Computed values

Within GGA-PBEsol, Cr3Si-type Nb₃Pt is found to have a calculated density of 11.67 g cm⁻³, an average nearest-neighbor distance of 2.640 Å, a unit-cell parameter a of 5.128 Å and a ⟨d⟩ from the Pt site to its 12 NNs of 2.867 Å. As measured, it has a density of 11.5 g/cm³ and a = 5.159 Å (W3O type (cP8), polycrystal, X-ray diffraction).
Within SevenNet-l3i5 (machine-learned potential), W₂MoTaN₄ [P3m1] (-3.6% uniaxial strain along [1-100]) is found to have an average volume per atom of 10 Å3/atom.